First-principles data

monoclinic ZrO2, space group P21/c, doped with iron (18.8% of cation sites) and containing 4.69% compensating oxygen vacancies, σ = 0, single SQS configuration, Zr26Fe6O61; HSE06 on r2SCAN+rVV10 geometries (remark: not checked against measurements; an electronic state is unsure); computed band gap (counting any defect levels) 3.3 eV